{"compound": "intermetallic Mo2PtRh", "space_group": "I4/mmm, No. 139", "method": "DFT (LDA)", "E_f [eV/atom]": -0.3}
{"compound": "Au2Ge2BiSb", "space_group": "Pm, No. 6", "system": "under uniaxial strain of +1% in the [001] direction, other dimensions fixed", "method": "DFT (r2SCAN)", "lowest zone-centre optic mode frequency (negative when imaginary) [cm-1]": 36.96}
{"compound": "strontium lead sulfide SrPbS2", "space_group": "P4/mmm, No. 123", "method": "DFT (r2SCAN)", "remark": "doubtful", "enthalpy of mixing ΔH_mix from the Fm-3m end members PbS and SrS [meV/atom]": -12.81}
{"compound": "potassium cuprate(III) (KCuO2)", "space_group": "Cmcm, No. 63", "method": "DFT (r2SCAN)", "lowest zone-centre optic mode frequency (negative when imaginary) [cm-1]": 88.73, "mean κ_lat (T = 300 K) [W/m-K]": 6.518, "average lattice thermal conductivity of the isotopically pure crystal at 300 K [W/m-K]": 6.584}
{"compound": "SnCGeSi5", "space_group": "Pmm2", "method": "mBEEF", "DOS near EF (about ±0.2 eV) [states/eV per atom]": 0.056}
{"compound": "B3P2Sb", "space_group": "Imm2", "system": "+3.6% uniaxial strain along [100], other dimensions held", "method": "hybrid DFT (HSE06)", "calculated min. direct gap [eV]": 1.497}
{"compound": "Sc3AlN4", "space_group": "Cmmm", "system": "-0.5% biaxial strain in the (001) plane", "method": "DFT (r2SCAN)", "lattice constant a [Å]": 6.185, "b lattice parameter [Å]": 8.807, "unit-cell parameter c [Å]": 3.124, "mass density [g/cm3]": 4.252, "average nearest-neighbor distance [Å]": 2.172, "distance from scandium to the closest atom in its first coordination shell [Å]": 2.198}
{"compound": "magnesium zinc telluride MgZn5Te6", "space_group": "Pmm2, No. 25", "method": "DFT-PBEsol", "remark": "without LO-TO splitting", "highest-frequency Γ mode without LO–TO splitting [cm-1]": 268}
{"compound": "ordered Ge0.25Si0.75", "space_group": "P2/m, No. 10", "system": "(010) plane strained biaxially by -1%", "method": "optB88-vdW", "lowest zone-centre optic mode frequency (negative when imaginary) [cm-1]": 77.33}
{"compound": "potassium strontium phosphide KSrP", "space_group": "R-3m, No. 166", "method": "SOGGA", "remark": "doubtful", "hole effective mass (harmonic mean over directions) [m_0]": 1.469}
{"compound": "ordered AlAs0.4P0.6", "space_group": "R3m, No. 160", "method": "DFT-PBEsol", "hole effective mass (harmonic mean over directions) [m_0]": 0.345}
{"compound": "Ga2Ag2SSe3", "space_group": "C2, No. 5", "method": "HISS", "calculated band gap [eV]": 2.1}
{"compound": "sodium silver aluminum sulfide NaAgAl2S4", "space_group": "I-4, No. 82", "system": "(001) plane strained biaxially by -1%", "method": "hybrid DFT (HSE06)", "remark": "without LO-TO splitting", "highest-frequency Γ mode without LO–TO splitting [cm-1]": 444}
{"compound": "Ge2Si", "space_group": "P-62m", "method": "hybrid DFT (HSE06)", "calculated band gap [eV]": 0.0}
{"compound": "AlGa4P4As", "space_group": "Imm2, No. 44", "method": "TPSSh", "calculated band gap [eV]": 2.1}
{"compound": "Ca2GeI6", "space_group": "R-3m, No. 166", "method": "HSE06+D3(BJ)", "mean atomic volume [Å³/atom]": 37}
{"compound": "As2Sb2S3", "space_group": "R-3m, No. 166", "method": "HSE06+D3(BJ)", "E_f [eV/atom]": 0.0}
{"compound": "potassium tantalum nitride KTaN2", "space_group": "I-42d, No. 122", "method": "DFT (LDA)", "remark": "doubtful: it includes the strain energy of another functional's geometry", "E_f [eV/atom]": -1.1}
{"compound": "In2AlP3", "space_group": "P-3m1", "system": "-1% biaxial strain in the (0001) plane", "method": "DFT-PBEsol", "mean atomic volume [Å³/atom]": 19}
{"compound": "intermetallic V4NiGa", "space_group": "Cmmm, No. 65", "method": "MACE-MPA-0 (machine-learned potential)", "E_f [eV/atom]": -0.1}
{"compound": "ordered Mo0.25W0.75O3", "space_group": "Pm, No. 6", "system": "(001) plane strained biaxially by +0.8%", "method": "hybrid DFT (HSE06)", "strain energy per atom [meV/atom]": 1.597, "direction-averaged in-plane stress σip (positive for tension) [GPa]": 2.337}
{"compound": "CaPN", "space_group": "P2_1/m, No. 11", "method": "DFT (r2SCAN)", "lowest zone-centre optic mode frequency (negative when imaginary) [cm-1]": 119.7}
{"compound": "beryllium cadmium selenide Be2Cd3Se5", "space_group": "R3m, No. 160", "method": "hybrid DFT (HSE06)", "lowest zone-centre optic mode frequency (negative when imaginary) [cm-1]": 26.25}
{"compound": "intermetallic Mg4RhAu", "space_group": "P4/mmm, No. 123", "system": "lattice fixed to that of Mg4RhCu", "method": "DFT-PBEsol", "DOS near EF (about ±0.2 eV) [states/eV per atom]": 0.263, "ħω_p (directional average) [eV]": 5.628, "intraband plasma frequency ωp (E ∥ ab) [eV]": 5.859, "ħω_p,c [eV]": 5.136, "ρ0λ averaged over transport directions [10⁻¹⁶ Ω m²]": 14.54, "ρλ figure of merit for basal-plane transport [10⁻¹⁶ Ω m²]": 13.21}
{"compound": "Au3AgZn4", "space_group": "R-3m", "method": "hybrid DFT (HSE06)", "bulk modulus [GPa]": 115}
{"compound": "ordered Si0.5Sn0.25Ge0.25", "space_group": "Cc, No. 9", "method": "hybrid DFT (HSE06)", "lattice constant a [Å]": 8.174, "b lattice parameter [Å]": 8.173, "unit-cell parameter c [Å]": 7.026, "mass density [g/cm3]": 4.293, "average nearest-neighbor distance [Å]": 2.434, "β (conventional cell) [degrees]": 125.3}
{"compound": "CaAl2SiGeO8", "space_group": "P3", "method": "r2SCAN+D3(BJ)-ATM", "remark": "doubtful", "hole effective mass (harmonic mean over directions) [m_0]": 5.641}
{"compound": "SnCd3S3Se", "space_group": "R3m, No. 160", "method": "PET-OMAD-S (machine-learned potential)", "elastic stiffness coefficient c44 [GPa]": 33.85, "Poisson's ratio (Hill)": 0.315, "longitudinal sound velocity vl (polycrystalline) [km s⁻¹]": 4.190, "shear sound speed (polycrystalline) [km s⁻¹]": 2.177, "Debye temperature (elastic) [K]": 261.7}
{"compound": "ordered Sn0.6Ge0.4S2", "space_group": "P-3m1, No. 164", "method": "r2SCAN+rVV10", "lowest zone-centre optic mode frequency (negative when imaginary) [cm-1]": 15.79}
{"compound": "intermetallic RuZn2", "space_group": "P4/mmm, No. 123", "method": "rSCAN", "remark": "doubtful", "DOS near EF (about ±0.2 eV) [states/eV per atom]": 0.548, "average Fermi velocity [10⁵ m/s]": 3.967}
{"compound": "Cs2HgGeCl6", "space_group": "Fm-3m", "method": "DFT-PBEsol", "bulk modulus [GPa]": 33}
{"compound": "ordered GaAs0.5Sb0.5", "space_group": "P-4m2, No. 115", "system": "(001) plane strained biaxially by +1.5%", "method": "DFT-PBEsol", "mean atomic volume [Å³/atom]": 26}